Calculated properties

Ir on Bi's site in rhombohedral Bi2Se3 (space group R-3m) was studied in DD-RSH-CAM, where its nearest-neighbor Ir-Se distance (charge state 0) equals 2.51 Å and its iridium displacement from the lattice site in the 0 charge state equals 0.34 Å.